Calculated properties

At the r²SCAN+rVV10//rev-vdW-DF2 level, Al(C2H5)2(EtCp) adsorbed on Al-terminated Ni2Al3(10-11) (remark: the same calculation in rev-vdW-DF2 missed its lab check on binding energies; an adsorbate's ring lies on the surface, and has nearly left its metal) shows a G_ads (harmonic), 10 Pa, 200 °C of -0.79 eV, a G_ads (harmonic), 10 Pa, 300 °C of -0.49 eV and a G_ads (harmonic), 10 Pa, 400 °C of -0.18 eV.

At the r²SCAN ΔSCF on r²SCAN+rVV10 geometries level, an F atom (in CF2; bonded to C; one of 2 alike) of reacted CF2 (turned into CClF2 (with Cl from the slab, on Si)) on Si(111) surface with each outermost Si atom capped by one Cl atom (coverage 0.87 per nm²) (remark: not checked against measurements; other products may be lower) shows a F 1s core-level shift (CLS) from the line of F bound to C in gas-phase CF₂ of -3.46 eV, a F 1s CLS in the initial-state approximation, relative to F bonded to C in isolated CF₂ molecules of -0.90 eV and a final-state relaxation contribution to the F 1s chemical shift from fluorine bonded to carbon in the free CF₂ molecule of -2.56 eV.

According to PBEsol on HSE06 geometries, the (C_O + Nb_Hf) complex in monoclinic HfO₂ in P2₁/c (charge 0, spin 1/2, on the O site with 4 Hf at a mean 2.20 Å, about C1 symmetry, nucleus: O with 3 Hf at 2.14 to 2.24 Å and 1 Nb at 2.23 Å, 2.53 Å from the atom with the most spin) (remark: this charge is never the stable one) has a ¹⁷O isotropic hyperfine coupling constant of -22.8 MHz, an axial component of the ¹⁷O hyperfine tensor, (A∥ − A_iso)/2 of -11.5 MHz, a ¹⁷O quadrupolar coupling constant CQ of -1.71 MHz and a net spin within the atom's Voronoi cell of 0.074 electrons.

At the PBEsol ΔSCF on r²SCAN+rVV10 geometries level, a C atom (in C12H29N3Ta; bonded to 2 H, N and C; one of 4 alike) of the adsorbed product of the step O-H* + Ta(NtBu)(NEt2)3 → O-Ta(NtBu)(NEt2)2* + HNEt2 on hydroxylated m-ZrO₂(-111) slab with 4.5 bridge-bonded OH per nm² of surface (coverage 0.75 per nm²) (remark: not checked against measurements; the product may have lower forms) shows a core-level C 1s binding-energy shift (relative to C bonded to 2 H, N and C in gaseous Ta(NtBu)(NEt2)3, a mean over 6 such atoms) of -0.72 eV.

At the G0W0@ωB97X-D3(BJ)//ωB97X-D3(BJ) level, gaseous WI5 (name: tungsten pentaiodide) (remark: not checked against measurements) shows a binding energy of occupied level 1 counted down from the HOMO, degenerate levels counted once of 8.0 eV, a binding energy of occupied level 2 counted down from the HOMO, degenerate levels counted once of 8.2 eV, a binding energy of occupied level 3 counted down from the HOMO, degenerate levels counted once of 8.4 eV, a binding energy of occupied level 4 counted down from the HOMO, degenerate levels counted once of 9.1 eV, a binding energy of occupied level 5 counted down from the HOMO, degenerate levels counted once of 9.3 eV and a binding energy of occupied level 6 counted down from the HOMO, degenerate levels counted once of 9.6 eV.

At the HSE06 on r²SCAN geometries level, a Zn atom (bonded to 4 O; 2.46 Å from the defect) at interstitial H (charge -1; as a hydroxyl; nearest metals Zn at 2.5 Å, In at 2.5 Å, Zn at 2.5 Å, In at 2.9 Å and Zn at 3.1 Å) in amorphous In-Zn oxide (In:Zn = 2:1) (remark: such values missed their lab check; a learned potential made the glass; it may ionize in a larger cell; metals trap two of the electrons, and in HSE06 such forms are almost never as stable as charge +1) shows a ⁶⁷Zn quadrupolar coupling constant C_Q of 16.1 MHz.

At the DFT (r2SCAN) level, a Ga atom (bonded to 5 O; to 4 O without the defect; 2.50 Å from the defect) at an O vacancy (charge +2; the missing O was bonded to 3 Ga; nearest metals Ga at 1.7 Å, Ga at 2.1 Å, Ga at 2.2 Å, Ga at 2.5 Å and Ga at 3.3 Å) in amorphous In-Ga mixed oxide with a molar In-to-Ga ratio of 1:5 (remark: such values missed their lab check; a learned potential made the glass) shows a NQCC C_Q for Ga-71 of -10.3 MHz and a quadrupolar asymmetry parameter ηQ of 0.46.

According to LAK on r²SCAN+rVV10 geometries, 2H-WSe₂ (P63/mmc) doped on the W site to V/(V + W) = 12.5% (2.0×10²¹ cm⁻³) (bulk layered crystal, periodic array of neutral dopants, at the undoped r2SCAN+rVV10 lattice, no spin-orbit coupling) (remark: not checked against measurements; the band is ill-defined at some k-points; the mass is rough, as the band is strongly mixed) has a relative band velocity at EF (doped/undoped, with the dopant-array band-folding correction) of 0.93.

At the transition-state theory with Eckart tunneling on CCSD(T)//ωB97X-D3(BJ) level, the gas-phase insertion reaction of SiF₂ with Pt(CH₃)₂(CO)₂ giving Pt(SiF₂CH₃)(CH₃)(CO)₂ (remark: the same calculation in ωB97M-V missed its lab check on rates; may be far slower at low pressure; its basis overbinds saddles with such heavy atoms, so the barrier is probably too low) shows a log10 of the high-pressure-limit rate constant (cm³ molecule⁻¹ s⁻¹) at 100 °C of -16.6, a log10 of the high-pressure-limit rate constant (cm³ molecule⁻¹ s⁻¹) at 200 °C of -16.3, a log10 of the high-pressure-limit rate constant (cm³ molecule⁻¹ s⁻¹) at 300 °C of -16.0 and a log10 of the high-pressure-limit rate constant (cm³ molecule⁻¹ s⁻¹) at 400 °C of -15.8.

According to LAK on r²SCAN geometries, an O atom (bonded to 4 Zn; 3.49 Å from the defect) at interstitial H (charge -1; as a hydroxyl; nearest metals Zn at 2.4 Å, Zn at 2.6 Å, Zn at 2.7 Å, Zn at 2.9 Å and Zn at 3.0 Å) in amorphous In-Zn mixed oxide with a molar In-to-Zn ratio of 1:5 (remark: such values missed their lab check; a learned potential made the glass; it may ionize in a larger cell; metals trap two of the electrons, and in HSE06 such forms are almost never as stable as charge +1) has a C_Q (e²qQ/h) of ¹⁷O of -1.17 MHz.

At the CCSD(T)//ωB97X-D3(BJ) level, the gas-phase reaction WO(CH₃O)₂F₂ + CH₃OH → WO(CH₃O)₃F + HF (remark: the same calculation in ωB97M-V missed its lab check on transition metals' reaction enthalpies) shows an enthalpy change of the reaction at 298 K of 10.8 kJ mol⁻¹.

At the r²SCAN on HSE06 geometries level, Si on La's site next to interstitial O in hexagonal La2O3 in P-3m1 (charge 0, spin 1/2, about C1 symmetry) (remark: this charge is never the stable one) shows a N↑ − N↓ summed over all La atoms of 0.00 electrons, a N↑ − N↓ summed over all O atoms of 1.00 electrons and a N↑ − N↓ summed over all Si atoms of 0.00 electrons.

According to hybrid DFT (HSE06), the (Al_Si + Hᵢ) complex in β-Si₃N₄ (net spin 0 μB at charge 0 and 1 μB at charge -1, in a metastable form at charge -1) (remark: one charge is never the lowest (negative U)) has a (0/-) thermodynamic transition level above the valence band edge of 5.71 eV and a (0/-) thermodynamic transition level below the conduction band edge of 0.06 eV.

According to r²SCAN+rVV10//rev-vdW-DF2, the reaction Si₂H₆* → 2 SiH₃* on Ni/Si-terminated NiSi(111) precovered with 2.6 PF₃ per nm² (1.16 nm² cell) (remark: the same calculation in rev-vdW-DF2 missed its lab check on clean surfaces' barriers; the surface itself rearranges; the layer rearranges into a higher form than its reference, and a lower one may exist) has an activation barrier relative to the adsorbed reactant of 0.63 eV and an activation energy of the reverse reaction from the separately adsorbed products of 2.39 eV.

At the r²SCAN+rVV10 level, a shorted capacitor of wurtzite Ga0.67Sc0.33N (0001) between B-ended ZrB2(0001) electrodes (8 cation planes thick, ordered alloy with zigzag chains of the rarer cation, AlB2-type ZrB2 strained to fit the film, abrupt single-domain model, at the interface that the polarization points toward) (remark: not checked against measurements) shows an interfacial Ga–B contact density (Ga in the film, B in the electrode) of 7.0 per nm², a shortest Ga(film)–B(electrode) distance of 2.23 Å, a ⟨d⟩ of Ga(film)–B(electrode) contacts of 2.23 Å, an interfacial Sc–B contact density (Sc in the film, B in the electrode) of 7.0 per nm², a shortest Sc(film)–B(electrode) distance of 2.44 Å and a ⟨d⟩ of Sc(film)–B(electrode) contacts of 2.73 Å.

At the DFT (r2SCAN) level, the 12 O atoms (those within 4 Å of the defect) at an O vacancy (charge +2; the missing O was bonded to 3 Zn; nearest metals Zn at 2.1 Å, Zn at 2.7 Å, Zn at 2.7 Å, Ga at 3.2 Å and Zn at 3.3 Å) in amorphous Ga-Zn oxide (Ga:Zn = 1:2) (remark: not checked against measurements; a learned potential made the glass; includes a lasting rearrangement of the glass; without the cell's charged background, about 0.2 eV higher per unit of positive charge) shows a mean O 1s ΔBE (initial state, same atoms, defective minus defect-free) of 0.12 eV.